K2SnSi6O15 (P-1, triclinic) / r2SCAN shifted to the HSE06 gap / direct absorption onset at α = 1 μm⁻¹ 6.96 eV / computed absorption onset relative to the band gap 0.65 eV / direct absorption onset at α = 10 μm⁻¹ 7.75 eV / α_dir(589 nm) 0.00 per μm / ideal solar cell efficiency η (thickness L = 0.5 μm, direct absorption) 0.0 %
NiRu2Ga3 (Cmmm, orthorhombic) / r2SCAN / Ga 4p electron count per atom (filled states) 2.1 / E_F-referenced center of mass of the occupied Ga 4p partial DOS -4.36 eV
Mn2TiSb (Fm-3m) / r2SCAN (remark: metallic, and in good metals electrons carry most of the heat) / bulk-to-shear modulus ratio 3.29 / longitudinal sound velocity 4.41 km/s / transverse sound velocity 2.05 km/s / Debye-averaged speed of sound 2.31 km/s / Debye temperature θ_D 273 K / minimum lattice thermal conductivity 0.74 W/(m K)
antiperovskite Lu3InN / r2SCAN (remark: metallic, and in good metals electrons carry most of the heat) / κ_e (Wiedemann–Franz, 300 K) 32 W/(m K) / bulk-to-shear modulus ratio 1.30 / longitudinal sound velocity 4.42 km/s / transverse sound velocity 2.72 km/s / Debye-averaged speed of sound 3.00 km/s / Debye temperature θ_D 328 K / minimum lattice thermal conductivity 0.74 W/(m K)